Computed values

BaAl4Se7 (Pc) / revPBE / formation energy from the elements: -1.07 eV atom⁻¹